formula  symmetry  system  functional  remark  smallest-magnitude principal value of the ²⁹Si hyperfine tensor [MHz]  ²⁹Si hyperfine parameter A2 (principal values ordered by magnitude) [MHz]  ²⁹Si HF tensor principal value Aii (largest in magnitude) [MHz]
4H-SiC  P63mc  Fe on Si's site, 4H polytype, charge 0, spin 2, on the hexagonal site of Si, about Cs symmetry, nucleus: Si with 4 C at 1.88 to 1.90 Å, 3.07 Å from the atom with the most spin, mean of 2 alike  HSE06  the isotropic part lacks core polarization  -7.62  -8.12  -8.94
diamond cubic Si  Fd-3m  Ag on Si's site next to interstitial H, charge -1, spin 1/2, about Cs symmetry, nucleus: Si with 4 Si at 2.35 to 2.36 Å, 3.8 Å from the atom with the most spin, mean of 2 alike, the higher in axial coupling's size of 2 such  HSE06  not fully relaxed; the isotropic part lacks core polarization  -9.32  -9.61  -15.7
alpha-quartz O2Si  No. 154  nearest-neighbor V_O–As_Si pair, charge 0, spin 1/2, about C1 symmetry, nucleus: Si with 3 O at 1.62 to 1.63 Å, with the most spin  HSE06  the isotropic part lacks core polarization  -955  -956  -1102
beta-N4Si3  -  As_N, charge +1, spin 1/2, on the N site with 3 Si at a mean 1.73 Å, about C3h symmetry, nucleus: Si with 4 N at 1.72 to 1.74 Å, 4.39 Å from the atom with the most spin, mean of 6 alike  HSE06  this charge is never the stable one; the isotropic part lacks core polarization  -0.80  -0.91  -1.68